First-principles data

* non-crystalline InGaZnO₄, O atom (bonded to 1 In and 2 Ga; 2.80 Å from the defect) at an O vacancy (charge +2; the missing O was bonded to 2 In and 1 Ga; nearest metals Ga at 2.1 Å, In at 2.5 Å, In at 2.5 Å, Ga at 2.6 Å and Ga at 3.3 Å): HSE06 on r²SCAN geometries (remark: such values missed their lab check; a learned potential made the glass) ¹⁷O quadrupole coupling constant (C_Q) 5.75 MHz